Calculated properties

When the NiAl(110)-supported Pt_3 cluster (bare support) (most stable 3D or vertical isomer) is calculated with r2SCAN+rVV10, the r_min(Pt-Pt) within the cluster is 2.48 Å, the shortest adsorbate–Ni(surface) distance is 2.47 Å, the Σq_Bader over the cluster atoms is -2.34 e, the net Hirshfeld spin moment of the cluster is 0.6 μ_B and the energy to detach the cluster from the support with its shape held frozen (positive if bound) is 8.28 eV.